ordered GaSe0.5S0.5 in R3m, #160 (+0.5% strain applied along the [1-100] axis) was studied in SevenNet-l3i5+D3(BJ) (machine-learned potential), where its strain energy per atom equals 0.131 meV per atom and its uniaxial stress (+ tensile, − compressive) equals 0.367 GPa. Cu3Au-type Pt3In (+2.25% strain applied along the [111] axis) was studied in PET-OMAD-S (machine-learned potential), where its strain energy per atom equals 5.066 meV per atom and its uniaxial stress (+ tensile, − compressive) equals 4.509 GPa. Within PBEsol, ScInS2 in R-3m, #166 ((0001) in-plane biaxial strain of -1%) is found to have a strain energy per atom of 1.653 meV per atom and a direction-averaged in-plane stress σ_ip (positive for tension) of -1.127 GPa. Within LDA, Cd2HfO4 in C2/m, #12 (+2.25% biaxial strain parallel to (001), zero out-of-plane strain) is found to have a strain energy per atom of 8.997 meV per atom and a direction-averaged in-plane stress σ_ip (positive for tension) of 5.037 GPa. SnGe3 in P3m1 (-1% uniaxial strain along [11-20]) was studied in GFN1-xTB (tight binding), where its strain energy per atom equals 0.583 meV per atom and its uniaxial stress (+ tensile, − compressive) equals -0.674 GPa. Within MACE-MPA-0 (machine-learned potential), GaPbIO6 in P312 (+0.5% biaxial strain in the (0001) plane) is found to have a strain energy per atom of 0.524 meV per atom and a direction-averaged in-plane stress σ_ip (positive for tension) of 1.146 GPa. ordered AlP0.5As0.5 in R3m, #160 ((0001) in-plane biaxial strain of +0.75%) was studied in PBEsol, where its strain energy per atom equals 1.271 meV per atom and its direction-averaged in-plane stress σ_ip (positive for tension) equals 1.264 GPa. CaYSeS in R3m, #160 (shear strain of +1.2% between the [0001] and [1-100] directions) was studied in MACE-MPA-0 (machine-learned potential), where its strain energy per atom equals 0.603 meV per atom and its shear stress component equals 0.689 GPa. Within rev-vdW-DF2, CsAlS2 in C2/c, #15 (+1.6% strain applied along the [010] axis) is found to have a strain energy per atom of 0.488 meV per atom and a uniaxial stress (+ tensile, − compressive) of 0.320 GPa. Li3Tl2Br5 in C2/m (+1% biaxial strain in the (001) plane) was studied in PBEsol, where its strain energy per atom equals 0.640 meV per atom and its direction-averaged in-plane stress σ_ip (positive for tension) equals 0.378 GPa. K2NaBi in P63/mmc (-1% biaxial strain in the (0001) plane) was studied in PBEsol, where its strain energy per atom equals 0.864 meV per atom and its direction-averaged in-plane stress σ_ip (positive for tension) equals -0.363 GPa. rutile SnO2 in P42/mnm (+1.5% shear strain between [100] and [001]) was studied in r²SCAN+rVV10, where its strain energy per atom equals 0.856 meV per atom and its shear stress component equals 1.524 GPa. Within PET-OMAD-S (machine-learned potential), Y2NBi in P4/nmm, #129 ((110) in-plane biaxial strain of +1%) is found to have a strain energy per atom of 2.465 meV per atom and a direction-averaged in-plane stress σ_ip (positive for tension) of 1.691 GPa. β-SrCN2 in R-3m, #166 (shear strain of +3.6% between the [11-20] and [0001] directions) was studied in AM05, where its strain energy per atom equals 0.322 meV per atom and its shear stress component equals 0.174 GPa. Within WC, pyrochlore Ca2Ta2O7 (-4.5% strain applied along the [111] axis) is found to have a strain energy per atom of 22.95 meV per atom and a uniaxial stress (+ tensile, − compressive) of -12.36 GPa. Within r2SCAN, CdPb2S3 in Immm, #71 ((001) in-plane biaxial strain of -1.6%) is found to have a strain energy per atom of 4.443 meV per atom and a direction-averaged in-plane stress σ_ip (positive for tension) of -1.855 GPa. Within PBEsol, ordered Sn0.125Ge0.125Si0.75 in P-42m, #111 ((001) in-plane biaxial strain of +1.2%) is found to have a strain energy per atom of 2.668 meV per atom and a direction-averaged in-plane stress σ_ip (positive for tension) of 1.636 GPa. BaNbP2O8 in C2/m, #12 (+2.25% strain applied along the [100] axis) was studied in MACE-MPA-0 (machine-learned potential), where its strain energy per atom equals 1.306 meV per atom and its uniaxial stress (+ tensile, − compressive) equals 1.199 GPa. Within r2SCAN, ordered Ba0.5Sr0.5Te in P4/mmm, #123 (+2% axial strain along [001] at fixed cross-section) is found to have a strain energy per atom of 3.472 meV per atom and a uniaxial stress (+ tensile, − compressive) of 1.354 GPa. RbKAuAs in P2_1/m, #11 ((010) in-plane biaxial strain of -0.75%) was studied in r2SCAN, where its strain energy per atom equals 0.496 meV per atom and its direction-averaged in-plane stress σ_ip (positive for tension) equals -0.342 GPa. Within r2SCAN, Zn2Cu in P4/nmm, #129 ((001) in-plane biaxial strain of -3.6%) (remark: doubtful) is found to have a strain energy per atom of 1.715 meV per atom. Within MACE-MPA-0 (machine-learned potential), trigonal BaSi2 in P-3m1, #164 (-2.25% biaxial strain parallel to (11-20), zero out-of-plane strain) is found to have a strain energy per atom of 10.13 meV per atom and a direction-averaged in-plane stress σ_ip (positive for tension) of -3.003 GPa. Within HISS, In5GaAs2Sb4 in C2, #5 ((001) in-plane biaxial strain of +4.5%) is found to have a strain energy per atom of 38.33 meV per atom and a direction-averaged in-plane stress σ_ip (positive for tension) of 3.814 GPa. Within EAM (force field), L10 AuCu (+2% axial strain along [100] at fixed cross-section) is found to have a strain energy per atom of 4.689 meV per atom and a uniaxial stress (+ tensile, − compressive) of 5.114 GPa. Within r2SCAN, ordered Si0.5Ge0.5 in Amm2, #38 (shear strain of +1.5% between the [100] and [001] directions) is found to have a strain energy per atom of 1.130 meV per atom and a shear stress component of 1.130 GPa. weberite-type La3TaO7 in Cmcm (-1% uniaxial strain along [100]) was studied in r2SCAN, where its strain energy per atom equals 0.825 meV per atom and its uniaxial stress (+ tensile, − compressive) equals -1.757 GPa. Within r2SCAN, BaB2HfO6 in R-3 (+2% uniaxial strain along [11-20]) is found to have a strain energy per atom of 3.033 meV per atom and a uniaxial stress (+ tensile, − compressive) of 3.800 GPa. Within WC, MgCd3Te4 in Pmm2 (+2.4% shear strain between [001] and [010]) is found to have a strain energy per atom of 1.084 meV per atom and a shear stress component of 0.422 GPa. ordered Sc0.5Al0.5N in P-4m2, #115 ((110) in-plane biaxial strain of -1%) was studied in PET-MAD-S 1.6+D3(BJ) (machine-learned potential), where its strain energy per atom equals 1.298 meV per atom and its direction-averaged in-plane stress σ_ip (positive for tension) equals -1.831 GPa. chalcopyrite ZnSiN2 ((001) in-plane biaxial strain of +1.2%) was studied in PBEsol, where its strain energy per atom equals 2.401 meV per atom and its direction-averaged in-plane stress σ_ip (positive for tension) equals 3.193 GPa. Within PBEsol, rhombohedral LaAlO3 in R-3c, #167 (-1% strain applied along the [11-20] axis) is found to have a strain energy per atom of 0.613 meV per atom and a uniaxial stress (+ tensile, − compressive) of -1.939 GPa. Within PET-OMAD-S (machine-learned potential), fluorite CaF2 (-2.25% axial strain along [111] at fixed cross-section) is found to have a strain energy per atom of 2.815 meV per atom and a uniaxial stress (+ tensile, − compressive) of -3.159 GPa.